{"formula": "WBr5···CH3OH precursor complex on the gas-phase protolysis pathway to W(CH3O)Br4 + HBr", "case": "multiplicity = 2", "xc": "ωB97X-D3(BJ)", "H-Br distance (bond that the reaction forms) [Å]": 2.59, "H-Br Mayer bond order (bond that the reaction forms)": 0.02}